DFT results

A dilute Ge solute in Ti8C2N3 (C2/m) was studied in DFT-r2SCAN, where its E_sol(Ge_Ti) equals 2.46 eV, its E_sol(Ge_Ti) at the solubility limit equals 4.05 eV and its relaxation volume of Ge on the Ti site equals 1.5 Å³.